First-principles data

## reaction Ni(CH3CH(CH2)NCHCHNCH(CH3)CH3)(iPr-dad)* → Ni(iPr-dad)* + CH3CH(CH2)NCHCHNCH(CH3)CH3* on Al-terminated NiAl(100), iPr-dad: 1,4-diisopropyl-1,4-diazabutadiene
optB88-vdW//rev-vdW-DF2 results
remark: this method puts whole depositions too far uphill
reaction energy at infinite separation of the adsorbed species: -1.05 eV

## reaction Hf(NH2)CpCl* → Hf(HCl)Cp(NH)* on Hf/N-terminated HfN(100)
optB88-vdW//rev-vdW-DF2 results
remark: this method puts whole depositions too far uphill
reaction energy at infinite separation of the adsorbed species: 3.18 eV

## alpha-AlF$_{3}$ (01$\bar{1}$2), 5-fold coordinated site, ligand transfer F* + SiCl4 → Cl* + SiFCl3, which hands Cl to a top Al atom (originally bonded to 5 F; already with 1 Cl in place of as many F), 1.92 nm² supercell
r²SCAN+rVV10 results
remark: not checked against measurements; other bonds change too
reaction energy with products still adsorbed, relative to the separated reactants: -0.33 eV

## reaction Ni(iPr-amd)* + H* → Ni* + HiPr-amd* on Ni/Si-terminated NiSi(010) (axes b < a < c), HiPr-amd: N,N'-diisopropylacetamidine, iPr-amd: N,N'-diisopropylacetamidinate
optB88-vdW//rev-vdW-DF2 results
remark: this method puts whole depositions too far uphill
reaction energy at infinite separation of the adsorbed species: 0.24 eV

## OCFO* → CFO* + O* on Cu(111)
optB88-vdW//rev-vdW-DF2 results
remark: not checked against measurements
reaction energy at infinite separation of the adsorbed species: 1.30 eV

## splitting of surface-bound Si$_{3}$H$_{8}$ into adsorbed SiH$_{3}$SiH$_{2}$SiH$_{2}$ and one hydrogen adatom on the silicon-terminated (112) face of tetragonal MoSi$_{2}$ precovered with 6.5 bromine atoms per square nanometer, supercell area of 1.24 nm²
RPBE//rev-vdW-DF2 results
remark: not checked against measurements; the surface itself rearranges; the layer rearranges into a higher form than its reference, and a lower one may exist; the layer has a lower arrangement that the search missed
reaction energy at infinite separation of the adsorbed species: 0.70 eV

## clean Rh(111), reaction WCl4* → WCl3* + Cl* (further dissociation; following WCl5 → WCl4* + Cl*; the grafted W is bonded to four Rh of the surface), 0.99 nm² supercell
rev-vdW-DF2//r²SCAN+rVV10 results
remark: not checked against measurements; its electronic state is in doubt; r2SCAN+rVV10's magnetism here may be an artefact
ΔE$_{rxn}$, product at the best site found: -0.19 eV

## clean bixbyite Y$_{2}$O$_{3}$(111) surface, etch step *YBr + HBr(g) → *YBr-Br + H (on 1 O) (HBr splitting its H-Br bond; once the site has reacted with 1 HBr), cell area 1.94 nm²
HSE06-D3(BJ)//r²SCAN+rVV10 results
remark: not checked against measurements
E(product) − E(separated reactants): -1.85 eV

## Si$_{2}$H$_{6}$* → SiH$_{3}$SiH$_{2}$* + H* on the Si-terminated NiSi$_{2}$(111) surface with 1.7 PF$_{3}$/nm² preadsorbed, supercell area of 1.15 nm²
optB88-vdW//rev-vdW-DF2 results
remark: not checked against measurements; an adsorbed state may be short-lived
reaction energy at infinite separation of the adsorbed species: -0.83 eV

## Si(100)-(2×1), with one H on each dimer atom, etch step H2O2(g) → H2O (near the surface, with no covalent bond to it) + O (on the site's neighbour Si and a further Si), with the surface's Si-Si and As-Si parted (the first reaction of H2O2 near the Si-Si back bond of (*Si)2(*SiH)SiH; doped with As; As in place of a subsurface Si, two bonds from the site), 1.18 nm² cell
rev-vdW-DF2//r²SCAN+rVV10 results
remark: not checked against measurements; a state is metallic, and so sensitive to the k-mesh; for very heavy doping, and the dopant's effect is uncertain by about 0.1 eV
E(product) − E(separated reactants): -3.95 eV

## reaction acac* → CH$_{3}$CCHC(CH$_{3}$)O* + O* on Al/Ru-terminated RuAl(110), acac: acetylacetonate
RPBE//rev-vdW-DF2 results
remark: not checked against measurements
reaction energy at infinite separation of the adsorbed species: -0.45 eV

## the reaction H2* → 2 H* on Ir(111) precovered with 2.5 (Cp) per nm², 1.61 nm² cell
r²SCAN+rVV10//rev-vdW-DF2 results
remark: not checked against measurements
reaction energy at infinite separation of the adsorbed species: -1.06 eV

## SiBr$_{2}$I$_{2}$* → SiBr$_{2}$I* + I* on Si-terminated ZrSi$_{2}$(021) (c < a < b)
optB88-vdW//rev-vdW-DF2 results
remark: not checked against measurements
reaction energy at infinite separation of the adsorbed species: -1.65 eV

## reaction Al(N(CH3)2)2(Me-amd)* → Al(N(CH3)2)2* + Me-amd* on Al-terminated Ni2Al3(10-11), Me-amd: N,N'-dimethylacetamidinate
r²SCAN+rVV10//rev-vdW-DF2 results
remark: this method puts whole depositions too far uphill
reaction energy at infinite separation of the adsorbed species: -0.49 eV

## GeO$_{2}$(110) (rutile, P4_2/mnm, clean surface), etch step *OH + *OH → *O + H2O(g) (H2O forming from OH and a neighbouring OH; once the site has reacted with 2 HCl), cell area 1.07 nm²
r²SCAN+rVV10 results
remark: not checked against measurements; sensitive to the slab's thickness; the initial surface may have a lower form
reaction energy for infinitely separated products: 3.43 eV
energy change to the adsorbed products prior to desorption: 1.45 eV

## reaction Si3H8* → SiH3SiH2* + SiH3* on Si-terminated CoSi2(111) precovered with 1.3 iPr-amd per nm², 1.49 nm² cell, iPr-amd: N,N'-diisopropylacetamidinate
rev-vdW-DF2 results
remark: not checked against measurements
reaction energy at infinite separation of the adsorbed species: -1.27 eV